- monoclinic HfO₂ (space group P2₁/c, No. 14), Mo dopant on a Hf site, N↑ − N↓ equivalent to 2 μB at q = -2 and 1 μB at q = -3: DD-r2SCAN (remark: one charge is never the lowest (negative U); from an extrapolated curve; such values missed their lab check) relaxation energy (charge -3, from the geometry of charge -2) 1.49 eV, Huang Rhys factor (charge -3, from the geometry of charge -2) 50
- α-AlF₃(011̄2), 5c site, reaction Al(SCH3)* + F* + CH3SH(g) → Al(SCH3)2* + HF(g) at a top Al atom (originally bonded to 5 F), 1.92 nm² surface cell: RPBE//r2SCAN+rVV10 (remark: not checked against measurements; a state may be metastable) reaction energy of the ligand's uptake 1.59 eV
- ScF₃(100) surface at its five-coordinated site, ligand transfer F* + BCl3 → Cl* + BFCl2, which hands Cl to a top Sc atom (originally bonded to 5 F), 1.62 nm² surface cell: ωB97M-V//r2SCAN+rVV10 (remark: not checked against measurements) adsorption energy before reaction (negative if bound) -1.31 eV, reaction energy (from the separated reactants to the separated products) -0.63 eV, reaction energy (from the separated reactants to the adsorbed products, before desorption) -1.93 eV, desorption energy of the gaseous product 1.30 eV
- O vacancy near the interface of SiO₂ on Si₀.₇₅Ge₀.₂₅(001) strained to Si, 0.9 Å into the Si0.75Ge0.25 from interface 1, total charge 0, reaction: Si-Si + H2 → Si-H + H-Si: r2SCAN (remark: one path at one site in one model; not checked against measurements) energy of the transition state relative to the neutral site alone and H2 in the gas 1.60 eV, energy of the final state relative to the neutral site alone and H2 in the gas -0.44 eV
- CH₃CHNCH₃ on Si-terminated MnP-type RhSi(011), axes b < a < c: detailed balance with unit sticking on rev-vdW-DF2 (remark: this method missed its lab check on binding energies) log10 of the desorption rate constant in s⁻¹ (200 °C) 1.2, log10 of the desorption rate constant in s⁻¹ (300 °C) 3.9, log10 of the desorption rate constant in s⁻¹ (400 °C) 5.8
- W on Ga's site with added H near the interface of amorphous SiO2 on amorphous InGaZnO4, 2.7 Å into the amorphous InGaZnO4 from interface 1: TASK (remark: one site in one model; shallow levels aren't counted; the passivant doesn't stay bonded at the defect; includes a wider rearrangement of the stack; its depth differs with its charge) stable charge with the Fermi level at the VBM of amorphous InGaZnO4 4 e, stable charge with the Fermi level at the CBM of amorphous InGaZnO4 1 e
- beta-Si3N4 (space group P63/m), vacancy of Si next to interstitial H, charge -3, atom: Si with 4 N at 1.62 to 1.79 Å, 2.9 Å from the defect: HSE06 ΔSCF on r2SCAN geometries (remark: such values missed their lab check; the frozen core may make Si's shifts 10 to 20% too large) core-level Si 2p binding-energy shift (relative to the perfect crystal) -2.38 eV
- SiCl₂N(CH₃)₂_ads → SiClN(CH₃)₂_ads + Cl_ads on silicon-terminated CoSi₂(111): optB88-vdW//rev-vdW-DF2 (remark: the same calculation in rev-vdW-DF2 missed its lab check) activation barrier from the adsorbed reactant 0.58 eV
- polar orthorhombic (Pca21) HfO2 with Y on 6.25% of the cation sites, Ce on 3.12% of the cation sites and compensating vacancies on 1.56% of the O sites, stress-free, one quasi-random Hf29Y2CeO63 cell, uniform polarization reversal with the polar and spacer layers swapping roles: r2SCAN+rVV10 (remark: not checked against measurements; another path to the same state is lower) switching barrier 92.0 meV per formula unit
- otherwise H-covered 4H-SiC(0001) with bilayer steps, reaction F* + H* → HF(g) (recombinative desorption) at two neighbouring atoms of a step's edge (C-F and C-H), 2.62 nm² cell: transition-state theory on HSE06-D3(BJ)//r2SCAN+rVV10 (remark: r2SCAN+rVV10 missed its lab check on barriers; a higher saddle may lie on the way; a spin crossing wasn't calculated; other bonds change too; the surface rearranged as it relaxed) log10 of the rate constant of crossing the barrier in s⁻¹ (1100 °C) 1.8, log10 of the rate constant of crossing the barrier in s⁻¹ (1350 °C) 3.8, log10 of the rate constant of crossing the barrier in s⁻¹ (1600 °C) 5.3
- near-interface As dangling bond back-bonded to one Al, one Ga and one In in Al₂O₃/As-terminated In₀.₅Ga₀.₅As(001), 1.0 Å into the In0.5Ga0.5As from interface 2, the lower As-terminated (001) face of In0.5Ga0.5As against Al2O3, total charge +1, reaction: As-H → bare As + H in a nearby bond: HSE06 (remark: one path at one site in one model; the bonds that change differ from those named; an end point may not be fully relaxed; more than one step, with one saddle converged; the products have a lower arrangement; not checked against measurements) reverse barrier 0.68 eV
- B at the coincidence interface of Mo(110) with O-terminated α-quartz SiO2(0001), one solute atom per 1.19 nm², matched at 17:6 surface cells, rotated by 4.7°, SiO2 strained by -0.9% and -4.3%: RPBE (remark: not checked against measurements; an idealized interface, with no sites tried inside the SiO2; the partner has distorted) segregation energy from an interstitial site in bulk Mo (negative if bound) (most stable site) -1.64 eV
- gaseous SiF3(OPh), name: trifluoro(phenoxy)silane: PBE0-D3(BJ)//ωB97X-D3(BJ) (remark: not checked against measurements) vertical ionization energy 9.06 eV, adiabatic ionization energy 8.67 eV
- Sc3As2 (space group Pnma), r2SCAN structure, axes b < a < c: PBEsol ballistic conductance per area (across the (111) plane) 0.298 ×10¹⁵ S/m²
- O1 Zn1, N–H complex (N_O–Hᵢ), charge +1, spin 1/2, about Cs symmetry, nucleus: O with 4 Zn at 1.89 to 2.00 Å, 3.21 Å from the atom with the most spin: HSE06 isotropic ¹⁷O hyperfine coupling a -6.09 MHz, axial ¹⁷O hyperfine coupling b (A∥ = a + 2b) -7.67 MHz, quadrupole coupling eQVzz/h of ¹⁷O -0.78 MHz, field-gradient asymmetry η 0.74, net spin on the atom (in its Voronoi cell) 0.042 electrons, net s spin on the atom (in its PAW sphere) 0.001 electrons
- silver subfluoride (Ag2F) (space group P-3m1), r2SCAN structure: HSE06 ballistic conductance per area (across the (0001) plane) 0.144 ×10¹⁵ S/m², ballistic conductance per area (across the (10-10) plane) 0.385 ×10¹⁵ S/m², ballistic conductance per area (across the (11-20) plane) 0.393 ×10¹⁵ S/m², ballistic conductance per area (across the (10-11) plane) 0.359 ×10¹⁵ S/m²
- amorphous Al₂O₃ with 7.2 OH/nm², MoCl5 adsorbed on a full inhibitor layer of pivalic acid (bound by tBuCOOH + OH* → C5H9O2* + H2O; 3.6 per nm²), less one molecule per cell,, 1.11 nm² supercell: transition-state theory on optB88-vdW//r2SCAN+rVV10 (remark: not checked against measurements; one patch of a glass that a learned potential made; the slab has a lower form; with estimated vibrations) Arrhenius activation energy of molecular desorption (400 °C) 0.87 eV, log10 of the rate constant of molecular desorption in s⁻¹ (250 °C) 8.1, log10 of the rate constant of molecular desorption in s⁻¹ (400 °C) 10.0, log10 of the rate constant of molecular desorption in s⁻¹ (550 °C) 11.2
- sinoite (Si₂N₂O), Fe dopant on a Si site, charge -2, spin 2, about C1 symmetry, nucleus: N with 2 Si at 1.64 Å and 1 Fe at 1.98 Å, 1.98 Å from the atom with the most spin: r2SCAN on HSE06 geometries quadrupole coupling eQVzz/h of ¹⁴N 0.90 MHz, net spin on the atom (in its Voronoi cell) 0.067 electrons
- bare W(110), surface W atom (bonded to H and 10 W, and to Si of the adsorbate; level with the adsorbate-free surface's top heavy atom; one of 2 alike) beside reacted SiH3(NiPr2) (split into C6H16NSi (on W) and H (on W)), coverage 0.88 per nm²: r2SCAN+rVV10 (remark: other products may be lower) bond length W-H 1.82 Å, shortest bond length W-W 2.71 Å, longest bond length W-W 3.18 Å, bond length W-Si (to the adsorbate) 2.55 Å
- reaction cyclo[CH2CH2CH2CH2CHCH]* → cyclo[CH2CH2CH2CHCHCH]* + H* on Al-terminated γ-TiAl(110): r2SCAN+rVV10//rev-vdW-DF2 (remark: the same calculation in rev-vdW-DF2 missed its lab check; the slab's lower magnetic state isn't used) activation barrier from the adsorbed reactant 1.26 eV, energy of the transition state relative to the gas-phase reactant 0.67 eV
- asymmetric grain boundary in FeB-type TiSi with boundary planes (3̄ 4̄ 1) and (1 2 1̄) and a misorientation angle of 88°: r2SCAN excess volume per area 0.14 Å, shortest Si-Si distance 2.25 Å, shortest Si-Ti distance 2.40 Å, shortest Ti-Ti distance 2.80 Å
- the aqueous cleavage of the Nb-N bond of NbO(OH)2-NHNbO(OH)2 (a cluster model of the oxidised surface of a nitride of Nb) by F⁻, 3 further explicit waters, etchant at 1 mol/L, a path on which the metal first binds the new group: r2SCAN-D4/SMD//B3LYP-D4 (remark: this method missed its lab check; the vibrations don't confirm a saddle; the metal has fewer neighbors than in many solids, so may react far more easily than its film; the metal may hold too few waters; ωB97M-V's barriers on metals are below measured ones; forms with a further bridge, which can be much lower, were left out) Gibbs energy barrier at 25 °C (largest rise from the reactants or any minimum reached first) 45.3 kJ/mol, log10 of the Eyring rate per bond in s⁻¹ (25 °C, 1 mol/L of etchant) 4.9
- Ga₂O₃ in the amorphous phase, O atom (bonded to 3 Ga; 3.51 Å from the defect) at interstitial H (charge -1; as a hydroxyl; nearest metals Ga at 2.4 Å, Ga at 2.4 Å, Ga at 2.8 Å, Ga at 3.2 Å and Ga at 3.4 Å): LAK on r2SCAN geometries (remark: such values missed their lab check; a learned potential made the glass; metals trap two of the electrons, and in HSE06 such forms are almost never as stable as charge +1; includes a lasting rearrangement of the glass) quadrupole coupling C_Q of ¹⁷O 3.95 MHz
- amorphous In-Zn oxide (In:Zn = 2:1), In atom (neighbours O at 2.05, 2.13, 2.18, 2.19 and 2.19 Å; nearest metal In at 3.03 Å; 2.13 Å from the defect) at an O vacancy (charge +1; the missing O was bonded to 3 In; nearest metals In at 2.0 Å, In at 2.1 Å, In at 2.9 Å, In at 3.2 Å and In at 3.7 Å): LAK on r2SCAN geometries (remark: a learned potential made the glass; it may ionize in a larger cell; this form is never the stable one in HSE06) net s spin on the atom (in its PAW sphere) 0.011 electrons, net p spin on the atom (in its PAW sphere) 0.003 electrons, net d spin on the atom (in its PAW sphere) 0.002 electrons